PBE run on W3Mo (Pm-3m) finished: E_form = 0.47 eV/atom
r2SCAN run on hafnium zirconium carbide (HfZrC2) (Fd-3m) (remark: doubtful: it includes the strain energy of another functional's geometry) finished: E_form = -1.12 eV/atom
r2SCAN run on ZrTi3O8 (Cmmm) finished: E_form = -3.39 eV/atom
PBE run on potassium strontium calcium phosphide (K5SrCaP3) (I-4m2) finished: E_form = -0.50 eV/atom
PBE run on CsSb4F13 (I-4) (remark: doubtful: it includes the strain energy of another functional's geometry) finished: E_form = -2.43 eV/atom
optB88-vdW run on TaW2ReS8 (P2/m) finished: E_form = -0.81 eV/atom
PBE run on titanium manganese iridium boride (TiMn2Ir5B2) (P4/mbm) finished: E_form = -0.36 eV/atom
r2SCAN run on L12 PdFe3 (remark: doubtful: it includes the strain energy of another functional's geometry) finished: E_form = 0.01 eV/atom
PET-OMat-S (machine-learned potential) run on PbAl7 (P4/mmm) finished: E_form = 0.16 eV/atom
SevenNet-0 (machine-learned potential) run on PbHgSb2Te5 (P3m1) (remark: doubtful: it includes the strain energy of another functional's geometry) finished: E_form = -0.18 eV/atom
RPBE run on zirconium titanium silicide (ZrTi3Si4) (Cmc21) (remark: doubtful: it includes the strain energy of another functional's geometry) finished: E_form = -0.75 eV/atom
SevenNet-0 (machine-learned potential) run on PbSn2SeTe2 (P3m1) finished: E_form = -0.40 eV/atom